DFT results

RPBE on rescaled r²SCAN geometries predicts that C trapped at a vacancy of Zr in ZrSi2 [Cmcm] (remark: not checked against measurements) has a common logarithm of the vacancy content per matrix atom that puts half of the C in C–vacancy complexes at 100 °C of -15.7, a common logarithm of the vacancy content per matrix atom that puts half of the C in C–vacancy complexes at 400 °C of -9.0 and a common logarithm of the vacancy content per matrix atom that puts half of the C in C–vacancy complexes at 800 °C of -5.9.